crystal, symmetry, case, functional, remark, result
CrB-type molybdenum monoboride, -, with b the longest axis and c the shortest, r2SCAN + Boltzmann transport with electron-phonon scattering, this method missed its lab check on Hall coefficients for a constant mean free path, ordinary Hall coefficient R_0 at 295 K in a weak field parallel to a (negative for electron-like carriers) -0.679 ×10⁻¹⁰ m³/C; low-field Hall coefficient R_0 for H ∥ b at T = 295 K -0.755 ×10⁻¹⁰ m³/C; low-field ordinary Hall coefficient R_H at 295 K for B ∥ c -1.86 ×10⁻¹⁰ m³/C; directionally averaged low-field Hall coefficient R_0 at T = 295 K -1.10 ×10⁻¹⁰ m³/C; 295 K Hall mobility calculated from directional means (phonon scattering only) 8.8 cm2/V·s
H2O adsorbed on β-Si3N4(10-10) with 4.5 NH2 and 4.5 NH per nm², -, "coverage 0.76 per nm², intact", RPA+rSE@PBEsol//r2SCAN+rVV10, not checked against measurements, "E_slab+ads − E_slab − E_ads,free -0.55 eV"
CH3 on Ru(0001), -, cell cross-section 1.02 nm^2, optB88-vdW//rev-vdW-DF2, "at best metastable in rev-vdW-DF2; a forced packing, past saturation", "mean adsorption energy (per adsorbate, negative for favorable adsorption) at a surface density of 12.8 nm⁻² -1.25 eV"
the gas-phase reaction GaHMe2 → GaHMe + Me, -, -, r2SCAN-D4//PBE0-D3(BJ), not checked against measurements, bond dissociation energy at 298 K (as an enthalpy) 293.4 kJ/mol
K3Au5Tl, Imma, "r2SCAN structure, axes a < c < b", LAK, -, v_F (Fermi-surface average) 5.22 ×10⁵ m/s
Nb(110) at a terrace loading of 4.9 Cl/nm², -, "etch step *NbO + *Cl → NbOCl(g) (the Nb is an adatom, and takes Cl from the terrace), 1.23 nm^2 surface supercell", r2SCAN+rVV10, not checked against measurements; the open-shell product is less sure; the saddle may be that of another motion, overall barrier including desorption (largest rise from any state to a later one) 5.74 eV
organosilicate glass (SiCOH) with CH2 as a quarter of its bridges (modelled as Si32C16O48H32), -, "reaction Si-C + HF → Si-F + H-C of one molecule with one Si-C bond, lowest found in a search over such bonds", r2SCAN+rVV10, this method missed its lab check on reaction energies; the glass is a bond-switching model, "reaction energy ΔE referenced to the isolated molecule and the bare glass, negative if favorable -1.72 eV"
amorphous indium zinc oxide with an atomic In:Zn ratio of 5:1, -, "O atom (bonded to 1 In and 2 Zn; 3.18 Å from the defect) at an O vacancy (charge 0; the missing O was bonded to 1 In and 2 Zn; nearest metals In at 1.7 Å, Zn at 1.7 Å, Zn at 2.6 Å, In at 3.5 Å and In at 3.6 Å)", LAK on r2SCAN geometries, such values missed their lab check; a learned potential made the glass, ¹⁷O quadrupolar coupling constant C_Q 3.97 MHz
gaseous MoHF3, -, name: trifluorohydridomolybdenum, PBE0-D3(BJ)//ωB97X-D3(BJ), "the singlet is spin-contaminated, so the true gap is probably about twice this", relative electronic energy of the singlet (triplet = 0) 0.42 eV
elemental silicon, -, "scandium at an interstitial site (Sc_i), charge 0, spin 3/2, about Td symmetry, nucleus: Si with 4 Si at 2.35 to 2.36 Å, 5.96 Å from the atom with the most spin, mean of 12 alike", HSE, the ground state is unsure; sensitive to the k-mesh; the isotropic part lacks core polarization, smallest-magnitude principal value of the ²⁹Si hyperfine tensor -5.44 MHz; ²⁹Si hyperfine parameter A_2 (principal values ordered by magnitude) -5.50 MHz; ²⁹Si A-tensor eigenvalue of greatest magnitude -6.00 MHz
formation of Rh(acac)* and CH3C(O)CHC(CH2)O* from the adsorbed acetylacetonato complex Rh(CH3C(O)CHC(CH2)O)(acac) on Rh(211), -, acac: acetylacetonate, r2SCAN+rVV10//rev-vdW-DF2, this method puts whole depositions too far uphill; the slab's lower magnetic state isn't used, "energy change of the surface reaction, each species adsorbed on its own -0.20 eV"
α-cristobalite SiO2(101) with 4.9 single silanols per nm², -, "Hf atom (in C5H7HfO2; bonded to 2 O and 5 C, and to O of the surface) of the adsorbed product of the step O-Hf(C5H5)(NMe2)(OH)* + H2O → O-Hf(C5H5)(OH)2* + HNMe2 (earlier: HfCp(NMe2)3 binds at O-H and loses NMe2 as HNMe2, then H2O replaces the grafted group's NMe2 with OH, releasing HNMe2), coverage 0.61 per nm²", r2SCAN ΔSCF on r2SCAN+rVV10 geometries, not checked against measurements; the product may have lower forms; less sure for a transition metal in a compound, Hf 4f7/2 XPS chemical shift relative to hafnium bonded to 3 N and 5 C in gaseous cyclopentadienyl tris(dimethylamino)hafnium 1.94 eV; initial-state part of the Hf 4f7/2 shift (relative to Hf bonded to 3 N and 5 C in gaseous HfCp(NMe2)3) 1.93 eV; final-state (screening) part of the Hf 4f7/2 shift (relative to Hf bonded to 3 N and 5 C in gaseous HfCp(NMe2)3) 0.01 eV
amorphous In-Zn oxide (In:Zn = 1:1), -, "O atom (bonded to 3 Zn at 1.93 to 1.97 Å), defect-free, quenched sample 1", r2SCAN with semicore states, such values missed their lab check; a learned potential made the glass, ¹⁷O quadrupolar coupling constant C_Q 4.48 MHz
carbon, #227, "C PKA, struck atom bonded to 4 C, 46.9 eV transferred, single event, 184 atoms per cell, 0 K, initial momentum along [0.69 1 -0.38], 54° off the direction to a bonded atom, C lying 4.3 Å downrange at a lateral offset of 0.8 Å", r2SCAN molecular dynamics, -, kinetic energy of the primary knock-on atom at 24.5 fs 2.43 eV; kinetic energy of the primary knock-on atom at 37.18 fs 0.74 eV; kinetic energy of the primary knock-on atom at 54.44 fs 1.20 eV; kinetic energy of the primary knock-on atom at 81.93 fs 0.39 eV; kinetic energy of the primary knock-on atom at 122.04 fs 0.32 eV; kinetic energy of the primary knock-on atom at 181.55 fs 0.03 eV
gaseous AlMe2(OAc), -, name: (acetato)dimethylaluminium, ωB97M-V//ωB97X-D3(BJ), not checked against measurements, vertical ionization energy 9.72 eV; adiabatic ionization energy (AIE) 8.85 eV
gaseous CuCl(OH), -, name: chloro(hydroxo)copper, PBE0-D3(BJ)//ωB97X-D3(BJ), not checked against measurements, vertical ionization energy 10.67 eV